{"compound": "amorphous oxide with a metal composition of In:Ga:Zn = 2:2:1", "system": "In atom (bonded to 6 O; 3.43 Å from the defect) at interstitial H (charge -1; as H on metal; nearest metals In at 1.8 Å, In at 1.9 Å, Ga at 2.7 Å, Ga at 3.2 Å and In at 3.4 Å)", "method": "LAK on r2SCAN geometries", "remark": "such values missed their lab check, which had only other elements; a learned potential made the glass; usually not the lowest form at this charge", "quadrupole coupling C_Q of ¹¹⁵In [MHz]": -57}
{"compound": "surface-hydroxylated m-HfO2(-111) (2.3 OH_t and 2.3 OH_br per nm²)", "system": "C atom (in C8H8O2Ru; bonded to 2 H and 2 C; one of 2 alike) of the adsorbed product of the step Ru(chd)(CO)3 → Ru(chd)(CO)2* + CO (chd = 1,3-cyclohexadiene), coverage 0.76 per nm²", "method": "r2SCAN ΔSCF on r2SCAN+rVV10 geometries", "remark": "not checked against measurements; the product may have lower forms", "core-level C 1s binding-energy shift (relative to C bonded to 2 H and 2 C in gaseous Ru(chd)(CO)3) [eV]": -0.87, "initial-state part of the C 1s shift (relative to C bonded to 2 H and 2 C in gaseous Ru(chd)(CO)3) [eV]": -0.04, "final-state (screening) part of the C 1s shift (relative to C bonded to 2 H and 2 C in gaseous Ru(chd)(CO)3) [eV]": -0.83}
{"compound": "3C-SiC", "system": "Fe incorporated on the C sublattice", "method": "DFT (r2SCAN)", "distance from the Fe atom to its nearest neighbour, C (charge +3) [Å]": 2.02, "displacement of the Fe atom from the lattice site (charge +3) [Å]": 1.55, "distance from the Fe atom to its nearest neighbour, Si (charge +2) [Å]": 2.15, "displacement of the Fe atom from the lattice site (charge +2) [Å]": 1.05, "distance from the Fe atom to its nearest neighbour, Si (charge +1) [Å]": 2.10, "displacement of the Fe atom from the lattice site (charge +1) [Å]": 1.17}
{"compound": "cubic BP", "space_group": "#216", "system": "Frank partial of interstitial type, Burgers vector 1/3⟨111⟩, line along ⟨110⟩, fault plane (111), core structure: 5/7 ring, with every atom fourfold, dipole array with cores 16 Å apart", "method": "DFT (r2SCAN)", "remark": "not checked against measurements; the cell has little or no gap, so it may not be converged", "core energy (core radius b, mean of the B and P cores) [eV/Å]": 1.767, "line energy (core, elastic and stacking fault parts, mean of the B and P cores) [eV/Å]": 2.252}
{"compound": "CH2CHCHCH2 on the Si-terminated (111) surface of C54-phase TiSi2", "method": "detailed balance with unit sticking on r2SCAN+rVV10//rev-vdW-DF2", "remark": "the same calculation in rev-vdW-DF2 missed its lab check on binding energies", "log10 of the desorption rate constant in s⁻¹ (200 °C)": 4.2, "log10 of the desorption rate constant in s⁻¹ (300 °C)": 6.6, "log10 of the desorption rate constant in s⁻¹ (400 °C)": 8.2}
{"compound": "HfCl4 on AlN(10-10) capped by one F per surface Al and one H per surface N", "system": "coverage 1.08 per nm², intact", "method": "rev-vdW-DF2//r2SCAN+rVV10", "remark": "not checked against measurements", "adsorption energy (negative if bound) [eV]": -1.07}
{"compound": "gas-phase reaction ReO3(OiPr) → ReO3H + Me2CO", "method": "transition-state theory on r2SCAN-D4//PBE0-D3(BJ)", "remark": "not checked against measurements", "log10 of the high-pressure rate constant in s⁻¹ (200 °C)": -9.6, "log10 of the high-pressure rate constant in s⁻¹ (300 °C)": -5.7, "log10 of the high-pressure rate constant in s⁻¹ (400 °C)": -2.9}
{"compound": "non-crystalline SiO2 with 1 mol of OH per 6 mol of Si (simulation cell Si36O75H6)", "system": "reaction Si-O + H2O → Si-OH + H-O of one molecule with one Si-O bond, at one 1.62 Å bond picked as typical, with the attacked Si bonded to 4 O, and the leaving O to 2 Si at an angle of 142° to the bond", "method": "r2SCAN+rVV10", "remark": "this method missed its lab check on reaction energies; the glass is a bond-switching model", "reaction energy (from the free gas and the empty glass, negative if favourable) [eV]": 0.05}